Simulation summary

amorphous InGaZnO4 quenched at 270 K/ps, O atom (bonded to 1 In and 2 Ga; 3.31 Å from the defect) at interstitial H (charge -1; as a hydroxyl; nearest metals Ga at 2.3 Å, Ga at 2.6 Å, In at 2.9 Å, Ga at 2.9 Å and Zn at 3.0 Å) | LAK on r²SCAN geometries (remark: such values missed their lab check; a learned potential made the glass; metals trap two of the electrons, and in HSE06 such forms are almost never as stable as charge +1; includes a lasting rearrangement of the glass) | ¹⁷O quadrupolar coupling constant C_Q 5.45 MHz
amorphous In-Ga-Zn-O (In:Ga:Zn = 1:3:2), O atom (bonded to 1 Ga and 3 Zn; 2.30 Å from the defect) at interstitial H (charge +1; as a hydroxyl; nearest metals Ga at 2.3 Å, Zn at 2.4 Å, Zn at 2.7 Å, Zn at 2.7 Å and Ga at 3.2 Å) | r²SCAN (remark: such values missed their lab check; a learned potential made the glass) | ¹⁷O quadrupolar coupling constant C_Q 2.76 MHz | η (EFG) 0.33